First-principles data

Crystal & Symmetry & Theory & Remark & Calculated bandgap energy [eV] \\
\hline
ZnNaSb & P6$_3$/mmc & r2SCAN+rVV10 & - & 1.09 \\
VCaO$_2$ & R$\bar{3}$m & HSE06 hybrid DFT & - & 3.27 \\
SnPr$_2$S$_5$ & Pbam & HSE06 hybrid DFT & 4f levels left out & 0.58 \\
TaAgFr$_2$S$_4$ & Fddd & HSE06 hybrid DFT & - & 3.49 \\
CrF$_4$ & P2$_1$/c & r2SCAN+U & - & 0.99 \\
Cs2TaOF5 & I4mm & HSE06 hybrid DFT & - & 6.88 \\
Nb$_3$Ta$_2$As$_2$P$_3$ & P6$_3$/mmc & HSE06 hybrid DFT & - & 0.00 \\
OsLa$_3$I$_3$ & I4$_1$32 & HSE06 hybrid DFT & - & 0.00 \\